First-principles data

NiC2N2S2 (C2/m, #12), substitutional platinum on the nickel site, 1 in 4 by LDA → calculated energy separation between the highest filled and lowest empty states 0.019 eV